Calculated properties

Formula, Case, Functional, Remark, Reaction energy of the ligand uptake step [eV]
CdF2(111), "reaction Cd* + F* + HNMe2(g) → Cd(NMe2)* + HF(g) at a top Cd atom (originally bonded to 7 F), 1.50 nm² cell", r2SCAN+rVV10, not checked against measurements; a state may be metastable, 0.99
fivefold-coordinated site on ScF₃(100), "reaction Sc* + F* + Hacnac(g) → Sc(acnac)* + HF(g) (acnac = 4-iminopent-2-en-2-olate) at a top Sc atom (originally bonded to 5 F), 1.62 nm² supercell", RPBE//r2SCAN+rVV10, not checked against measurements; includes a rearrangement of the surface, 0.46
HfF₄ in the amorphous phase, "reaction HfH3* + F* + SiH4(g) → HfH4* + SiH3F(g) at a top Hf atom (originally bonded to 6 F), 1.39 nm² supercell", rev-vdW-DF2//r2SCAN+rVV10, not checked against measurements; includes a rearrangement of the surface; one site of one small amorphous model, 0.99
bare monoclinic ZrO2(-111), "reaction Zr(OiPr)* + iPrOH(g) → Zr(OiPr)2* + H* (on O) at a top Zr atom (originally bonded to 6 O), 1.33 nm² cell", HSE06-D3(BJ)//r2SCAN+rVV10, not checked against measurements, -1.65
CuCl2(001), "reaction Cu* + Cl* + H2O(g) → Cu(OH)* + HCl(g) at a top Cu atom (originally bonded to 4 Cl), 1.67 nm² cell", RPBE//r2SCAN+rVV10, not checked against measurements; a lower magnetic state may exist; its electronic state is in doubt, 0.34
ZrF₄ in the amorphous phase, "reaction Zr(acac)2* + F* + Sn(acac)2(g) → Zr(acac)3* + SnF(acac)(g) at a top Zr atom (originally bonded to 6 F), 1.39 nm² supercell", rev-vdW-DF2//r2SCAN+rVV10, not checked against measurements; a state may be metastable; crowded by its periodic images; one site of one small amorphous model, 0.54
"GaN(0001), with three F for every four top Ga atoms", "reaction Ga* + F* + HI(g) → GaI* + HF(g) at a top Ga atom (originally bonded to 3 N and 3 F), 1.40 nm² cell", RPBE//r2SCAN+rVV10, not checked against measurements; the polar slab has an unscreened field, -0.63
"(0001) surface of fluorinated α-Al₂O₃, 10.2 F atoms/nm²", "reaction Al* + F* + NH3(g) → Al(NH2)* + HF(g) at a top Al atom (originally bonded to 3 F and 3 O), with surface reconstruction, 1.37 nm² surface cell", RPBE//r2SCAN+rVV10, "not checked against measurements; the surface has many rebuilt forms, and lower ones may exist", 0.10
fluorinated m-HfO₂(1̄11) with 18.3 F/nm², "reaction Hf* + en(g) → Hf(en)* (en = ethylenediamine) at a top Hf atom (originally bonded to 6 F; already out on the surface, 6.3 Å from its lattice site), with surface reconstruction, 1.31 nm² surface cell", r2SCAN+rVV10, "not checked against measurements; includes a rearrangement of the surface; the surface has many rebuilt forms, and lower ones may exist; the surface is metastable, as it has a lower form", -3.13
CuCl(110), "reaction Cu* + NH3(g) → Cu(NH3)* at a top Cu atom (originally bonded to 3 Cl), 1.60 nm² supercell", HSE06-D3(BJ)//r2SCAN+rVV10, "not checked against measurements; the whole slab distorted, so it may not be the real surface", -0.84
SnF₄(001), "reaction Sn(CF3COO)2* + F* + CF3COOH(g) → Sn(CF3COO)3* + HF(g) at a top Sn atom (originally bonded to 6 F), 1.65 nm² supercell", RPBE//r2SCAN+rVV10, not checked against measurements; a state may be metastable, 0.85
AlF₃ in the amorphous phase, "reaction Al(NH3)* + NH3(g) → Al(NH3)2* at a top Al atom (originally bonded to 5 F), 1.39 nm² supercell", HSE06-D3(BJ)//r2SCAN+rVV10, not checked against measurements; a state may be metastable; one site of one small amorphous model, -1.06
CaF₂(111), "reaction Ca* + F* + SiH4(g) → CaH* + SiH3F(g) at a top Ca atom (originally bonded to 7 F), 1.52 nm² supercell", RPBE//r2SCAN+rVV10, not checked against measurements, 1.33
β-ZrF₄(100) with one added ZrF₄ unit, "reaction ZrBr2* + F* + HBr(g) → ZrBr3* + HF(g) at the added Zr atom (originally bonded to 6 F), 1.54 nm² supercell", ωB97M-V//r2SCAN+rVV10, not checked against measurements; a state may be metastable, 0.34
LaF₃(0001), "reaction La(CH3CN)* + CH3CN(g) → La(CH3CN)2* at a top La atom (originally bonded to 9 F), 1.33 nm² supercell", RPBE//r2SCAN+rVV10, not checked against measurements; a state may be metastable, 0.67
MgF₂(110), "reaction Mg* + F* + H(Me2amd)(g) → Mg(Me2amd)* + HF(g) (Me2amd = N,N'-dimethylacetamidinate) at a top Mg atom (originally bonded to 5 F), 1.58 nm² supercell", HSE06-D3(BJ)//r2SCAN+rVV10, not checked against measurements, 0.29
CoCl₂(101̄4) surface with one added formula unit of CoCl₂, "reaction Co(HCOO)* + Cl* + HCOOH(g) → Co(HCOO)2* + HCl(g) at the added Co atom (originally bonded to 4 Cl), 1.49 nm² supercell", rev-vdW-DF2//r2SCAN+rVV10, not checked against measurements; its electronic state is in doubt, 0.04
amorphous SiO₂ with 1.4 free OH per nm², "reaction Si(tfac)* + Htfac(g) → Si(tfac)2* + H* (on O) (tfac = trifluoroacetylacetonate) at a top Si atom (originally bonded to 4 O), 1.45 nm² supercell", RPBE//r2SCAN+rVV10, "not checked against measurements; a state may be metastable; another Si also takes a fifth neighbour, which the equation doesn't show; one patch of a glass that a learned potential made; the site is in a strained three-membered ring; the surface is metastable, as it has a lower form", 0.49
"Ga₂O₃(010) (β phase, bare surface)", "reaction Ga* + Hdmae(g) → Ga(dmae)* + H* (on O) (dmae = 2-dimethylaminoethoxide) at a top Ga atom (originally bonded to 3 O), 1.37 nm² supercell", r2SCAN+rVV10, "not checked against measurements; the surface is metastable, as it has a lower form", -4.24
surface-fluorinated bixbyite Y₂O₃(111) (F coverage: 3.1 atoms/nm²), "reaction Y(NMe2)* + F* + HNMe2(g) → Y(NMe2)2* + HF(g) at a top Y atom (originally bonded to 3 O and 3 F), 1.94 nm² supercell", RPBE//r2SCAN+rVV10, not checked against measurements; a state may be metastable, 2.78
fivefold-coordinated site on GaF₃(011̄2), "reaction Ga* + F* + SiBr4(g) → GaBr* + SiFBr3(g) at a top Ga atom (originally bonded to 5 F), 2.01 nm² supercell", ωB97M-V//r2SCAN+rVV10, not checked against measurements; a state may be metastable, -0.79
NiF₂(110), "reaction NiI* + F* + SiI4(g) → NiI2* + SiFI3(g) at a top Ni atom (originally bonded to 5 F), 1.20 nm² supercell", r2SCAN+rVV10, not checked against measurements, 0.30
HfOF₂ in the amorphous phase, "reaction HfI3* + F* + HI(g) → HfI4* + HF(g) at a top Hf atom (originally bonded to 6 F), 1.39 nm² supercell", rev-vdW-DF2//r2SCAN+rVV10, not checked against measurements; a state may be metastable; one site of one small amorphous model, 0.87
ZnF₂(101), "reaction Zn* + F* + CH4(g) → Zn(CH3)* + HF(g) at a top Zn atom (originally bonded to 5 F), 1.32 nm² supercell", rev-vdW-DF2//r2SCAN+rVV10, not checked against measurements, 1.80